DFT results

Within EAM (force field), AgAuNi₂ [Pmm2] (-1% uniaxial strain parallel to [100]) is found to have a V/N of 14 Å³/atom. Within LAK, ZnHgSSe [R3m] is found to have a V/N of 25 Å³/atom. PbCdPt [P4̄2m] was studied in SevenNet-l3i5 (machine-learned potential), where its V/N equals 25 Å³/atom. Within EAM (force field), Ta₂W [I4/mmm] is found to have a V/N of 17 Å³/atom.